Calculations on polar orthorhombic (Pca21) ZrO2 with Gd on 3.12% of the cation sites and Ta on 3.12% of the cation sites (stress-free, one quasi-random Zr30GdTaO64 cell, single domain, axis 1 the long one and 3 along the polarization as counted from fluorite) with DFT (LDA) (remark: not checked against measurements) yield a d33 of -3.7 pm/V, a d31 of -0.9 pm/V, a d32 of -2.8 pm/V, a d15 of -2.0 pm/V, a d24 of 9.3 pm/V and a piezoelectric strain coefficient d33,f of a laterally clamped film, along c of -5.00 pm/V.
With PBEsol on rescaled r2SCAN geometries, we obtain for an unsupported 1.17-nm-thick nanosheet with (001) faces, made of moly disilicide [#139] (conduction along [110] at 300 K, slab of 9 atomic layers cleaved to leave Si 1.29 Å above the underlying Mo plane on each face, ordered array of 9.7 H adatoms per nm² on the upper face) (remark: not checked against measurements) a conductance per unit width in the ballistic limit of 6.00 G₀/nm, a G_ballistic/A of 0.398 ×10¹⁵ S/m², an area-normalized ballistic conductance relative to bulk of 3.27, a σ/σ_bulk in the constant relaxation time approximation with τ = τ_bulk of 2.04 and a fraction of the adsorbate-free film's ballistic conductance along the same lattice direction of 1.53.
Calculations on a free-standing (011) film of 8 cation layers cut from polar orthorhombic (Pca21) ZrO2 (polar axis c, with 3 × (O added as a peroxide) on each face per 38 Å² cell) with r2SCAN+rVV10 (remark: not checked against measurements) yield a mean bond length of peroxide O bound to 3 cations (at the polarization's negative face) of 2.26 Å and a mean Bader charge of peroxide O bound to 3 cations (at the polarization's negative face) of -0.77 e.
With harmonic transition-state theory on rev-vdW-DF2, we obtain for the reaction Al(dmap)(CH3)2* → Al(dmap)(CH3)* + CH3* on Al/Ni-terminated NiAl(110) (dmap: 1-dimethylamino-2-propoxide) (remark: this method missed its lab check on barriers) a log₁₀ of the forward rate constant kf (s⁻¹) at 200 °C of 7.3, a log₁₀ of the forward rate constant kf (s⁻¹) at 300 °C of 8.1, a log₁₀ of the forward rate constant kf (s⁻¹) at 400 °C of 8.6, a 300 °C reverse rate constant per site at unit coverages, log10(k/s⁻¹) of 7.7 and a reactive sticking coefficient at 300 °C (log10) of 0.0.
Calculations on the deposition of one formula unit of solid Pt2Si from the gaseous precursors 2 PtCl2(CO)2 + 8 SiHCl3 with 7 SiCl4 + 4 CO + 4 H2 as gaseous by-products with rev-vdW-DF2 (remark: this method missed its lab check, putting depositions too far uphill) yield an electronic contribution to the reaction energy of -2.71 eV, a free energy of reaction, ΔGr, at 200 °C and a partial pressure of 1 bar for each gas of -5.35 eV, a free energy of reaction, ΔGr, at 300 °C and a partial pressure of 1 bar for each gas of -5.83 eV and a free energy of reaction, ΔGr, at 400 °C and a partial pressure of 1 bar for each gas of -6.30 eV.
With r2SCAN+rVV10, we obtain for the reaction NH3 → NH2* + H* on bare (0001) face of ruthenium (lateral cell area: 1.01 nm²) (remark: this method missed its lab check on barriers) a barrier height measured from the adsorbed state of 1.23 eV and a ΔE‡ relative to the separated reactants of -0.06 eV.
With HSE06 (partly with r2SCAN force constants) + T-matrix and Boltzmann transport, we obtain for substitutional Sc on the Si site in β-trisilicon tetranitride (direction-averaged, q = -1, n_def = 1e20 cm⁻³, carrier-phonon scattering not included) (remark: the same calculation in r2SCAN missed its lab check on dopants that give free carriers; the defect's scattering is probably a little low; this method makes the pure crystal's conductivity far too high) a LTC at 300 K with a 20 nm boundary MFP of 17.1 W/m-K, a LTC at 300 K with a 100 nm boundary MFP of 30.9 W/m-K and a LTC at 300 K with a 1000 nm boundary MFP of 50.7 W/m-K.
With DFT-r2SCAN, we obtain for Cl-doped β-Ga2O3 (C2/m, 1.11% of O sites substituted, 6.3×10²⁰ cm⁻³) (periodic array of neutral dopants, site beside 3 Ga (1 of them tetrahedral), at the undoped r2SCAN lattice, no spin-orbit coupling) (remark: the same calculation in HSE06 missed its lab check) a Fermi level with the valence band maximum set to zero of 3.801 eV, a shift of the absorption edge to higher energy of 0.844 eV, a m*e,opt of 0.390 m₀ and a bare plasma energy of 1.50 eV.
With r2SCAN+rVV10, we obtain for magnesium- and zirconium-codoped wurtzite Al0.75Sc0.25N, with 2.08% and 2.08% of cation sites occupied, respectively (fully relaxed, single Al34Sc12ZrMgN48 SQS) a static dielectric constant in the c-plane, strain-clamped of 9.24 and a static relative permittivity εr along c at constant strain of 12.32.
With DFT-r2SCAN, we obtain for an O atom (bonded to 2 Ga and 1 Zn; 2.81 Å from the defect) at an O vacancy holding two H (charge +2; as one H on metal and a hydroxyl; the missing O was bonded to 1 In and 2 Ga; nearest metals Ga at 1.7 Å, In at 2.2 Å, Ga at 2.5 Å, Zn at 3.0 Å and Ga at 3.5 Å) in reduced-density amorphous InGaZnO4 (ρ = 5.53 g cm⁻³) (remark: such values missed their lab check; a learned potential made the glass) a ¹⁷O quadrupole coupling C_Q (eQV_zz/h) of 4.79 MHz and an asymmetry ηQ of the quadrupole coupling tensor of 0.31.
With r2SCAN with HSE06 band edges, we obtain for Li on Ge's site in zinc-blende GeSi [F-43m] (remark: not converged with the cell's size; a charge may not be stable; such peaks were too low in GaN) a peak emission energy Eem for hole capture at charge -2 (if radiative) of 0.76 eV.
With rev-vdW-DF2//r2SCAN+rVV10, we obtain for bis(ethylbenzene)molybdenum adsorbed on a full inhibitor layer of pyridine (bound by pyridine → C5H4N* + ½ H2; 4.5 per nm²) on TiN (100), bare (lateral cell area: 1.78 nm²) (remark: not checked against measurements; a structure isn't fully relaxed; its electronic state is in doubt) an energy of molecular adsorption, with negative values meaning bound of -0.59 eV.
With rev-vdW-DF2//r2SCAN+rVV10, we obtain for the reaction MoCl5 → MoCl4* + Cl* at a full inhibitor layer of (dimethylamino)trimethylsilane (bound by SiMe3(NMe2) → SiC5H14N* + ½ H2; 2.0 per nm²) on bare (110) face of tungsten (lateral cell area: 1.48 nm²) (remark: not checked against measurements; from a constrained structure, not a true saddle; the inhibitors move aside, over an unknown barrier) a ΔE‡ relative to the separated reactants of -5.11 eV and a shift of the transition-state energy by the inhibitor, inhibited less uninhibited surface, each at its best site of 1.03 eV.
Calculations on the Σ17 (334)[1-10] symmetric tilt grain boundary in bcc Fe with RPBE (remark: not checked against measurements) yield a W_sep of 3.34 J/m².
With B2GP-PLYP-D3(BJ)//ωB97X-D3(BJ), we obtain for the gas-phase ion-pair dissociation e⁻ + AgCl(NH3) → Ag(NH3)⁺ + Cl⁻ + e⁻ (remark: not checked against measurements) a thermochemical reaction threshold ΔE(0 K) of 6.50 eV.
Calculations on ZrO2 (polar orthorhombic, No. 29) doped with Sc and Nb on 6.25% and 6.25% of the cation sites respectively (cell relaxed to zero stress, single Zr28Sc2Nb2O64 SQS, all units switched together via the tetragonal structure) with r2SCAN+rVV10 (remark: not checked against measurements) yield a polarization switching barrier of 40.2 meV per formula unit, a relative energy of the reversed state (initial state = 0, dopants not redistributed) of -0.4 meV per formula unit and a Ps along c (ΔP/2) of 54.2 μC/cm2.
Calculations on the reaction OH* + EtOH → OEt* + H2O (EtOH = ethanol) on amorphous Ta2O5 with 4.7 OH per nm² (1.27 nm² cell) with r2SCAN+rVV10 (remark: this method missed its lab check on barriers; one patch of a glass that a learned potential made; the slab has a lower form) yield a barrier height measured from the adsorbed state of 0.74 eV and a ΔE‡ relative to the separated reactants of -0.46 eV.
Calculations on the band of the bend of GeH bonded to Ge and Si (the lower in wavenumber of 2 such; one mode per cell) at the reacting site after the step GeH3* → GeH* + H2(g) (at the two atoms of one dimer (Ge-GeH3 and Ge-H)) on Si(001)-(2×1):H surface (termination intact outside the sites involved) (lateral cell size 2.4 nm²) with r2SCAN+rVV10 (remark: the product may have lower forms) yield a harmonic frequency ω of 484 cm-1 and a harmonic freq. (deuterated, H → D) of 340 cm-1.
Calculations on the second transition state in the aqueous cleavage of the Si-H bond of Si(GeH3)2F-H (a cluster model of SiGe) by water (3 further explicit waters, in pure water, associative path; at this point: Si-H breaks and H transfer) with B3LYP-D4/C-PCM yield a silicon–hydrogen separation along the bond to the leaving group of 1.764 Å and a magnitude of the imaginary wavenumber of 989 cm-1.
Calculations on the reaction 3 Rh(CH2CHCH2)(CO)2(g) + 8 SiH2I2(g) → Rh3Si4(s) + 4 SiI4(g) + 3 CH3CHCH2(g) + 6 CO(g) + 13/2 H2(g) with ωB97M(2) with measured sublimation enthalpies and rev-vdW-DF2's formation energy of the solid (remark: the same calculation in ωB97M-V missed its lab check) yield an enthalpy of reaction at 298 K of -5.01 eV.
Calculations on the aqueous oxidation of the Si-H bond of Si(OSiH3)3-H (a cluster model of silicon's native oxide) by HOCl (3 additional explicit water molecules, 1 M etchant, stepwise oxidation) with ωB97M-V/SMD//B3LYP-D4 (remark: this method missed its lab check) yield a Gibbs free energy barrier at 25 °C (largest rise from the reactants or any preceding minimum) of 123.8 kJ/mol, a decadic logarithm of the Eyring–Polanyi rate per bond in s⁻¹ at 25 °C with etchant at 1 mol dm⁻³ of -8.9 and a log10 of the bimolecular Eyring rate constant per bond (L mol⁻¹ s⁻¹, 25 °C, dilute limit) of -8.9.
Calculations on the etch step *CuF + *F → CuF2(g) (the Cu is an adatom, and takes F from the terrace) on Cu(100) with 3.9×10¹⁴ cm⁻² F adsorbed on the terrace (lateral cell area of 1.01 nm²) with rev-vdW-DF2//r2SCAN+rVV10 (remark: not checked against measurements; a higher saddle may lie on the way) yield a forward activation energy of 0.17 eV and an Ea,rev (from the adsorbed products) of 0.42 eV.
Calculations on an O atom (neighbours Zn at 2.12 Å (which has 4 O), In at 2.13 Å (5 O), In at 2.16 Å (5 O), Zn at 2.17 Å (5 O); 2.27 Å from the defect) at an O vacancy (charge +2; the missing O was bonded to 1 In and 3 Zn; nearest metals Zn at 2.0 Å, In at 2.3 Å, Zn at 2.4 Å, Zn at 2.5 Å and In at 3.6 Å) in amorphous indium gallium zinc oxide with an atomic ratio of In:Ga:Zn = 5:1:6 (convolved with a 1 eV broadening function, energies calibrated on the observed peak of ZnO) with r2SCAN with half a core hole (remark: such values missed their lab check; a learned potential made the glass) yield an energy of the 5th of 5 peaks in the oxygen K-edge X-ray absorption spectrum of 546.3 eV.
With r2SCAN+rVV10, we obtain for Ir_4 cluster supported on a WS2 monolayer (lowest in energy among the heaped or upright isomers) a closest Ir···Ir contact within the cluster of 2.43 Å, a minimum distance to surface S atoms of 2.21 Å, a Bader net charge on the supported cluster (positive = electron-deficient) of 0.31 e, a total Hirshfeld spin moment of the cluster of 0.0 μ_B and a binding energy of the cluster to the surface, relative to the free cluster in the same frozen geometry (positive if bound) of 5.20 eV.